DFT results

Crystal	System	Method	Remark	Mean S-Ti ICOHP (added S bonded to 2 Ti) [eV]	Mean S-Ti bond order ICOBI (added S bonded to 2 Ti)
initially bare anatase TiO2(101), after replacing 3.4 O per nm² by S	1.16 nm² cell	r²SCAN+rVV10	from a provisional projection	-4.30	1.03